According to HSE06, BaCaTa2O6 in P4/mmm has an electronic density of states near the Fermi level (within about 0.4 eV) of 0.222 states/eV per atom.